* IrNaCs2F6 in No. 225: r2SCAN+rVV10 density 6.06 g/cm³, energy above competing phases -21 meV/atom, cohesive energy 4.15 eV/atom
* Ag3Sr2BaP3 in No. 194: DFT (r2SCAN) density 5.55 g/cm³, energy above competing phases 1 meV/atom, cohesive energy 3.60 eV/atom
* TaRuNa2O6 in No. 14: DFT (r2SCAN) density 6.29 g/cm³
* HgSr3 in No. 62: DFT-PBE density 4.30 g/cm³, energy above competing phases 1 meV/atom, cohesive energy 1.54 eV/atom, states at Fermi level 1.20 per eV per atom
* Sn2InK in No. 122: DFT (r2SCAN) density 5.01 g/cm³, energy above competing phases 20 meV/atom, cohesive energy 2.68 eV/atom
* VAuS2 in No. 160: DFT (r2SCAN) density 7.07 g/cm³, energy above competing phases 22 meV/atom, cohesive energy 4.31 eV/atom, states at Fermi level 0.19 per eV per atom
* GaLuLa2O6 in No. 14: DFT-PBE density 7.56 g/cm³, energy above competing phases 66 meV/atom, cohesive energy 6.43 eV/atom
* RhNi3Cs4O8 in No. 38: DFT (r2SCAN) density 4.36 g/cm³, energy above competing phases 53 meV/atom, cohesive energy 4.06 eV/atom
* VCrF4 in No. 12: r2SCAN+U density 3.89 g/cm³
* ScKCl3 in No. 62: DFT (r2SCAN) density 2.45 g/cm³, energy above competing phases 70 meV/atom, cohesive energy 3.94 eV/atom, states at Fermi level 0.08 per eV per atom
* PtPoO4 in Pnna: r2SCAN+rVV10 density 10.51 g/cm³, energy above competing phases 45 meV/atom, cohesive energy 4.20 eV/atom
* quadruple perovskite Co4Cu3YO12: r2SCAN+U density 6.59 g/cm³, energy above competing phases 12 meV/atom